DFT results

[r²SCAN + spin-orbit coupling] PtMgY2O6 (P2_1/c, #14), p-type conduction: highest power factor normalised by the relaxation time at 300 K = 5.7 ×10¹⁰ W/(m K² s), highest power factor normalised by the relaxation time at 600 K = 10 ×10¹⁰ W/(m K² s), highest power factor normalised by the relaxation time at 900 K = 11 ×10¹⁰ W/(m K² s)
[r²SCAN+rVV10 and r²SCAN] NdKGeS4 (P2_1, #4) (remark: signs depend on the cell's orientation): piezoelectric charge constant (d34) = -5.7 pC/N, piezoelectric charge constant (d36) = 2.3 pC/N